ordered Ge0.75Si0.25 (space group P63mc) by WC → calculated smallest direct gap 0.298 eV